{"compound": "amorphous InGaZnO4", "system": "O atom (bonded to 2 In and 2 Zn at 2.06 to 2.31 Å), defect-free, quenched sample 8", "method": "r²SCAN with semicore states", "remark": "such values missed their lab check; a learned potential made the glass", "¹⁷O C_Q [MHz]": 3.76}